Formula	System	Functional	Remark	log10 of the ratio of the uptake rate on Cu(111) to that on Al2O3 at 150 °C
clean Cu(111) compared with amorphous Al2O3 with an OH density of 7.2 nm⁻²	initial uptake of isopropoxodimethylaluminium with no inhibitor, partial pressure of the precursor: 10 Pa	transition-state theory on rev-vdW-DF2//r²SCAN+rVV10 (no better than guessing on published processes)	this method missed its lab check on sticking probabilities; first steps on ideal surfaces, not a film's selectivity; one patch of a glass that a learned potential made; the slab has a lower form; this approach missed its lab check on selectivity; uptake on Al2O3 may be too high; uptake on Cu(111) may be too high	-0.4